Simulation summary

Crystal; Symmetry; System; Theory; Remark; Result
SiHSiH adsorbed on the Ir (100) facet; -; -; rev-vdW-DF2; some starts fell apart, so it may be short-lived; "net adsorbate charge (Bader partitioning of the electron density) 1.36 e; Δφ on adsorption at 1.19 nm² per adsorbate -0.37 eV; highest harmonic vibrational frequency of the adsorbate 2105 cm⁻¹"
amorphous Ga-Zn oxide (Ga:Zn = 1:5); -; O atom (bonded to 1 Ga and 3 Zn at 1.86 to 2.14 Å), defect-free, quenched sample 6; HSE06 on r²SCAN geometries; "such values missed their lab check; a learned potential made the glass"; ¹⁷O NMR quadrupolar coupling parameter C_Q -1.70 MHz
Sr and Zr co-doped wurtzite AlN (12.5% and 12.5% of cation sites, respectively); -; stress-free, one Al36Sr6Zr6N48 SQS, homogeneous ferroelectric reversal along the path through the layered-hexagonal nonpolar reference; DFT (LDA); "the same calculation in r2SCAN+rVV10 missed its lab check; real films switch at far lower fields"; "intrinsic coercive field from the maximum slope of the switching path, forward 26.2 MV/cm; intrinsic coercive field from the maximum slope of the switching path, backward 29.4 MV/cm"
ZnS; F-43m, No. 216; Cl on S's site at the Zn core of the 30° Shockley partial, Burgers vector 1/6⟨112⟩, line along ⟨110⟩, glide plane (111), core structure: glide set, unreconstructed, one defect per 15.2 Å of line; DFT (r2SCAN); "this method missed its lab check in Si; includes the potential of a charged line, which depends on the cell"; "Eb to the dislocation (Eb > 0 attractive), EF − E_VBM = 0.99 eV -0.27 eV; Eb to the dislocation (Eb > 0 attractive), EF − E_VBM = 1.88 eV 0.57 eV"
Ta(CH3O)Cl4···CH3OH precursor complex on the gas-phase protolysis pathway to Ta(CH3O)2Cl3 + HCl; -; singlet state; PBE0-D3(BJ)//ωB97X-D3(BJ); not checked against measurements; ΔH(298 K) relative to separated reactants -86.8 kJ mol⁻¹
H/Si0.5Ge0.5(100)-(2×1) at a coverage of one H on each dimer atom; -; "etch step (*Si)SiH3 → *SiH + SiH2(g) (SiH2 leaving; once the site has reacted with 2 H2), the Si atom with initial neighbours H 1.48 Å, H 1.48 Å, H 1.49 Å, Si 2.35 Å, cleaving both its 1.48 Å and its 2.35 Å bond, 1.22 nm² slab cell"; HSE06-D3(BJ)//r²SCAN+rVV10; "its k-points omit Γ, so the gap may be too wide; one random arrangement of the alloy"; "calculated E_gap (thin slab, incl. surface states, before reaction) 2.20 eV; HOMO level of the slab before the etch step (E_vac = 0) -5.29 eV; vacuum-aligned LUMO level of the starting slab -3.09 eV"
bare WC(0001), ending in W; -; ordered monolayer of the carboxylic acid C5H10O2 (R-COOH → RCOO* + ½ H2, R = butyl), 5.47 molecules per square nanometre, with 2 in the computational cell; rev-vdW-DF2; "this kind of calculation missed its lab check; such changes were mostly too negative; a carboxylate has bent over, and binds through its carbon too"; work-function modification Δϕ due to the coating -1.24 eV
zinc-blende GaAs; F-43m, No. 216; tin-for-arsenic substitution (Sn_As), charge state 0, total spin 1/2, approximate point group C1; r²SCAN on HSE06 geometries; "probably depends on the cell's size; sensitive to the k-mesh"; "N↑ − N↓ summed over all As atoms 0.56 electrons; N↑ − N↓ summed over all Ga atoms 0.26 electrons; N↑ − N↓ summed over all Sn atoms 0.18 electrons"
gaseous S(NEtMe)2; -; name: bis(ethylmethylamido)sulfur; binary-encounter-Bethe (BEB) theory on Hartree-Fock orbitals with an ωB97M-V threshold; not checked against measurements; "total cross section for ionization by electron impact at 10 eV 0.467 Å²; total cross section for ionization by electron impact at 12 eV 1.33 Å²; total cross section for ionization by electron impact at 15 eV 3.18 Å²; total cross section for ionization by electron impact at 20 eV 8.11 Å²; total cross section for ionization by electron impact at 30 eV 15.8 Å²; total cross section for ionization by electron impact at 50 eV 22.3 Å²"
amorphous In-Ga oxide (In:Ga = 1:1); -; "O atom (bonded to 2 In and 1 Ga; 3.73 Å from the defect) at interstitial H (charge +1; as a hydroxyl; nearest metals Ga at 2.4 Å, Ga at 2.5 Å, Ga at 2.5 Å, Ga at 2.6 Å and In at 3.2 Å)"; HSE06 on r²SCAN geometries; "such values missed their lab check; a learned potential made the glass"; ¹⁷O NMR quadrupolar coupling parameter C_Q 5.79 MHz
bare GaSb(110); -; etch step NF3(g) → F (on 1 Ga) + NF2 (on 1 Sb) (NF3 breaking its N-F bond), 1.58 nm² cell; r²SCAN+rVV10; charges from the smooth valence density; "partial charge (Bader) on the reacting gallium at the transition state 0.45 e; partial charge (Bader) on the reacting nitrogen at the transition state 0.84 e; partial charge (Bader) on the reacting fluorine at the transition state -0.41 e"
amorphous indium gallium zinc oxide with an atomic ratio of In:Ga:Zn = 4:1:1; -; "O atom (bonded to 2 In and 1 Ga; 2.85 Å from the defect) at an O vacancy with one H 3.2 Å away (charge -1; as H on metal; the missing O was bonded to 2 In, 1 Ga and 1 Zn; the metals nearest to the vacant site are Ga at 1.5 Å, In at 1.9 Å, In at 2.1 Å, Ga at 3.7 Å and In at 3.8 Å)"; HSE06 on r²SCAN geometries; "such values missed their lab check; a learned potential made the glass; it may ionize in a larger cell; metals trap two of the electrons, and in HSE06 such forms are almost never as stable as charge +1; includes a lasting rearrangement of the glass"; ¹⁷O NMR quadrupolar coupling parameter C_Q 4.00 MHz
HfZrO4; Pc, No. 7; tantalum-for-hafnium substitution adjacent to a nitrogen-for-oxygen substitution (Ta_Hf–N_O), chemically ordered alloy, most stable configuration at every charge state; DFT (r2SCAN); not checked against measurements; "algebraically smallest eigenvalue of Pij, the elastic dipole tensor, in the 0 charge state (positive if the crystal expands) -3.4 eV; middle principal value of the elastic dipole tensor Pij at q = 0 (positive = expands the crystal) -1.8 eV; P1 in the 0 charge state (elastic dipole principal values ordered P1 ≥ P2 ≥ P3, positive for dilatation of the crystal) -1.1 eV"
TaB2; P6/mmm, No. 191; cadmium-for-boron substitution (Cd_B); RPBE on r²SCAN geometries; not checked against measurements; dissolution energy of Cd with elemental bulk Cd and B as reference states 6.75 eV
reaction AlH2(EtCp)* → AlH2* + (EtCp)* on Al-terminated Ni2Al3(10-11); -; -; rev-vdW-DF2; "this method puts whole depositions too far uphill; an adsorbate's ring lies on the surface, and has nearly left its metal"; ΔrE for separately adsorbed species -0.54 eV
Al8SbAs7; F-43m, No. 216; carbon-for-antimony substitution (C_Sb), alloy with ordered site occupancies; r²SCAN with HSE06 band edges; this method missed its lab check; "most positive thermodynamically stable charge state 0.00 e; lowest charge state that is stable -1 e"